DFT results

Compound & Space group & Case & Theory & Remark & Result \\
\hline
ordered AgMgInTe$_{0.5}$Se$_{2.5}$ & P1, #1 & - & r2SCAN meta-GGA & - & lowest zone-center optical phonon frequency (negative if imaginary) 30.95 cm^-1 \\
GaPtSi & P4/nmm, #129 & - & DFT (PBEsol) & - & lowest zone-center optical phonon frequency (negative if imaginary) 93.48 cm^-1; ρ$_{ph}$(300 K) in the ab plane 14.79 micro-ohm cm; c-axis resistivity due to electron-phonon scattering at room temperature 19.47 micro-ohm cm; electron-phonon coupling constant λ 0.594; electron mean free path at room temperature 8.082 nm \\
ordered Cd$_{0.125}$Hg$_{0.5}$Zn$_{0.375}$S & P3m1, #156 & - & DFT (PBEsol) & - & lowest zone-center optical phonon frequency (negative if imaginary) 16.77 cm^-1; mean phonon thermal conductivity κ$_{ph}$ at a temperature of 300 K 1.151 W/m·K; κ$_{lat}$ ⊥ c at room temperature 1.339 W/m·K; lattice thermal conductivity κ$_L$ along c at room temperature 0.777 W/m·K; directionally averaged lattice thermal conductivity at room temperature without isotope scattering 1.165 W/m·K \\
MoNbV$_2$ & P4/mmm, #123 & on the lattice of V2NbFe & MACE-MPA-0 (machine-learned potential) & - & lowest zone-center optical phonon frequency (negative if imaginary) 141.3 cm^-1 \\
ordered In$_{0.25}$Ga$_{0.5}$Al$_{0.25}$Sb$_{0.5}$As$_{0.5}$ & Cm, #8 & -2% uniaxial strain along [001] & SevenNet-0 (machine-learned potential) & - & lowest zone-center optical phonon frequency (negative if imaginary) 51.10 cm^-1 \\
LaBiAl2O6 & R3 & - & CAM-B3LYP+SOC & - & lowest zone-center optical phonon frequency (negative if imaginary) 57.20 cm^-1 \\
RuLaSrBaO$_6$ & R3, #146 & +1.5% uniaxial strain along [11-20] & DFT (PBEsol) & not the ground state & lowest zone-center optical phonon frequency (negative if imaginary) 67.01 cm^-1 \\
TlCdCsCl$_6$ & P312, #149 & - & DFT-LDA & - & lowest zone-center optical phonon frequency (negative if imaginary) 32.92 cm^-1 \\
ZnCu$_2$I$_4$ & I$\bar{4}$2m, #121 & - & DFT-LDA & - & lowest zone-center optical phonon frequency (negative if imaginary) 53.57 cm^-1 \\
ordered PbGe$_{0.5}$Sn$_{0.5}$ & P3m1, #156 & -1.6% biaxial strain in the (0001) plane & r2SCAN meta-GGA & - & lowest zone-center optical phonon frequency (negative if imaginary) 19.78 cm^-1 \\
In$_3$Rh$_2$ & P$\bar{3}$m1, #164 & - & MACE-MPA-0 (machine-learned potential) & - & lowest zone-center optical phonon frequency (negative if imaginary) 93.80 cm^-1 \\
W$_5$Nb$_2$ & R$\bar{3}$m, #166 & +0.5% biaxial strain in the (0001) plane & r2SCAN meta-GGA & - & lowest zone-center optical phonon frequency (negative if imaginary) 142.0 cm^-1 \\
AuPdSc$_2$ & P4/mmm, #123 & - & DFT (PBEsol) & - & lowest zone-center optical phonon frequency (negative if imaginary) 71.97 cm^-1; ρ$_{ph}$(300 K) in the ab plane 24.63 micro-ohm cm; c-axis resistivity due to electron-phonon scattering at room temperature 24.16 micro-ohm cm; electron-phonon coupling constant λ 0.637; electron mean free path at room temperature 3.644 nm \\
Ge$_3$Sn$_3$Se$_2$Te$_4$ & C2/m, #12 & - & PET-MAD-S 1.6 (machine-learned potential) & - & lowest zone-center optical phonon frequency (negative if imaginary) -38.22 cm^-1 \\
CuMgKS$_2$ & P2/c, #13 & - & r2SCAN meta-GGA & - & lowest zone-center optical phonon frequency (negative if imaginary) 14.48 cm^-1; mean clamped-ion dielectric constant 4.010; polarization-averaged long-wavelength refractive index 2.002 \\
CoZn$_3$N & P4/mmm, #123 & +2% uniaxial strain along [001], other dimensions held & r2SCAN meta-GGA & - & lowest zone-center optical phonon frequency (negative if imaginary) -104.6 cm^-1 \\
AuGaTe2 & I-42d & - & PBEsol+SOC & - & lowest zone-center optical phonon frequency (negative if imaginary) 26.58 cm^-1 \\
AuTi$_4$C$_2$Sb & P$\bar{6}$m2, #187 & - & PET-OMat-S (machine-learned potential) & - & lowest zone-center optical phonon frequency (negative if imaginary) 65.16 cm^-1 \\
ordered BiSeI$_{0.75}$Cl$_{0.25}$ & Cm, #8 & - & rVV10 & - & lowest zone-center optical phonon frequency (negative if imaginary) 18.55 cm^-1 \\
LiPbNO & R3m & - & PET-OMat-S (machine-learned potential) & - & lowest zone-center optical phonon frequency (negative if imaginary) 104.8 cm^-1; mean phonon thermal conductivity κ$_{ph}$ at a temperature of 300 K 8.863 W/m·K; κ$_{lat}$ ⊥ c at room temperature 10.62 W/m·K; lattice thermal conductivity κ$_L$ along c at room temperature 5.346 W/m·K; directionally averaged lattice thermal conductivity at room temperature without isotope scattering 8.895 W/m·K \\
Sr2Ag2HfSe5 & C2/m & - & r2SCAN meta-GGA & - & lowest zone-center optical phonon frequency (negative if imaginary) 18.91 cm^-1 \\
Ga$_3$InBa & I$\bar{4}$m2, #119 & +2% biaxial strain in the (001) plane & r2SCAN meta-GGA & - & lowest zone-center optical phonon frequency (negative if imaginary) 51.98 cm^-1 \\
CdMg$_2$O$_3$ & C2/c, #15 & - & DFT (PBEsol) & - & lowest zone-center optical phonon frequency (negative if imaginary) 129.8 cm^-1; mean phonon thermal conductivity κ$_{ph}$ at a temperature of 300 K 5.064 W/m·K; directionally averaged lattice thermal conductivity at room temperature without isotope scattering 5.109 W/m·K \\
Cs2K2Mg4SbAs3 & I4mm & +1.5% biaxial strain in the (001) plane & DFT (PBEsol) & - & lowest zone-center optical phonon frequency (negative if imaginary) 50.45 cm^-1 \\
BaMg2In2 & I4/mmm & - & r2SCAN meta-GGA & - & lowest zone-center optical phonon frequency (negative if imaginary) 69.49 cm^-1 \\
antiperovskite Ca3SnO & Pm-3m & -3% uniaxial strain along [111] & DFT (PBEsol) & - & lowest zone-center optical phonon frequency (negative if imaginary) 112.6 cm^-1 \\
K2AuH5 & I4mm & - & r2SCAN meta-GGA & - & lowest zone-center optical phonon frequency (negative if imaginary) 89.45 cm^-1; mean clamped-ion dielectric constant 3.102; polarization-averaged long-wavelength refractive index 1.761 \\
Pt$_2$TiS$_2$Se$_4$ & P3m1, #156 & at 4 GPa & rVV10 & - & lowest zone-center optical phonon frequency (negative if imaginary) 36.51 cm^-1 \\
ordered NaInS$_{1.5}$Se$_{0.5}$ & C2, #5 & - & DFT (PBEsol) & - & lowest zone-center optical phonon frequency (negative if imaginary) 63.64 cm^-1; mean clamped-ion dielectric constant 4.853; polarization-averaged long-wavelength refractive index 2.203 \\
ordered InP$_{0.5}$As$_{0.5}$ & R3m, #160 & +3% biaxial strain in the (0001) plane, other dimensions held & r2SCAN meta-GGA & - & lowest zone-center optical phonon frequency (negative if imaginary) 40.48 cm^-1 \\
ordered Cd$_{0.4}$Hg$_{0.2}$Zn$_{0.4}$S & R3m, #160 & - & DFT (PBEsol) & - & lowest zone-center optical phonon frequency (negative if imaginary) 25.33 cm^-1 \\
MoW$_5$ & P4/mmm, #123 & - & HSE06 hybrid DFT & - & lowest zone-center optical phonon frequency (negative if imaginary) 98.69 cm^-1 \\